DFT results

FeIn2TeO8 in Cmmm by r²SCAN+U -> average atomic basin volume of iron from Bader analysis 7.6 Å3, average atomic basin volume of indium from Bader analysis 11.1 Å3, average atomic basin volume of tellurium from Bader analysis 8.7 Å3, average atomic basin volume of oxygen from Bader analysis 12.9 Å3
C24H28B2CaN16O2 in P-1 by HSE -> calculated minimum direct energy gap 5.54 eV, calculated band-gap energy (incl. SOC) 5.47 eV
ZrSn2 in P6222 by r²SCAN -> N(EF) with SOC 0.43 per eV per atom
CsDyS2 in R-3m by HSE (remark: 4f levels left out) -> calculated minimum direct energy gap 3.62 eV
K2GaI5 in I4mm by r²SCAN+rVV10 -> hole eff. mass (ab plane) 0.75 m0, hole mass parallel to the c-axis 3.5 m0
C6H6N6S in P21/c by r²SCAN+rVV10 shifted to the HSE06 gap -> refractive index in the long-wavelength limit 1.79, high-frequency dielectric constant ε∞ 3.19, 589 nm refractive index 1.82, static electronic birefringence 0.226, 589 nm birefringence 0.242, constringence 30
Ca2Rh2Al3 in C2/m by r²SCAN -> Vzz at the Ca nucleus -3.94 ×10²¹ V/m², ηQ(Ca) 0.25, abs(CQ) for Ca 3.89 MHz, maximum calcium nuclear quadrupole resonance (NQR) frequency 0.828 MHz, Vzz at the Rh nucleus -10.9 ×10²¹ V/m², ηQ(Rh) 0.17
TmCo5P3 in Pnma by r²SCAN -> mean net atomic charge of Tm from Bader analysis 1.67 e, mean net atomic charge of Co from Bader analysis 0.09 e, mean net atomic charge of P from Bader analysis -0.71 e
ThPaPu2As4 in P2/m by HSE -> calculated band gap 0.0 eV
K2CuPu3O12 in C2/m by r²SCAN -> effective electron mass in the a direction 2.3 m0, conduction-band effective mass along b 3.6 m0
Rb2TeBr2Cl4 in I4/m by HSE -> calculated band gap 2.9 eV
CsCaI2Br in P4/mmm by HSE -> calculated minimum direct energy gap 5.21 eV, calculated band-gap energy (incl. SOC) 4.70 eV, calculated smallest direct gap including spin–orbit coupling (SOC) 4.86 eV
Ba8Si in I4/mmm by r²SCAN (remark: metallic, and in good metals electrons carry most of the heat) -> ratio of bulk to shear moduli (K/G) 2.02, longitudinal elastic wave velocity (vl) 1.99 km s⁻¹, transverse elastic wave velocity vt 1.08 km s⁻¹, average sound speed v_avg 1.21 km s⁻¹, θD 93 K, minimal lattice thermal conductivity (k_min) 0.16 W/(m K)
TlTi2F7 in Cmmm by HSE -> calculated band gap 3.2 eV
Ba2AuGe in P21/m by r²SCAN -> mean net atomic charge of Ba from Bader analysis 1.20 e, mean net atomic charge of Au from Bader analysis -1.22 e, mean net atomic charge of Ge from Bader analysis -1.17 e
C4H6CdO6 in P-1 by r²SCAN+rVV10 -> 45 component of the elastic stiffness tensor in Voigt notation -2.3 GPa, 46 component of the elastic stiffness tensor in Voigt notation -10.1 GPa, 56 component of the elastic stiffness tensor in Voigt notation 3.8 GPa